At the DFT-PBEsol level, triclinic Li6TaNbO8 (lithium tantalum niobium oxide) (P-1) (remark: doubtful: the cell and its end members may not have kept one structure) shows an alloy formation enthalpy from the C2/m parent compounds Li3TaO4 and Li3NbO4 of 0.097 meV per atom.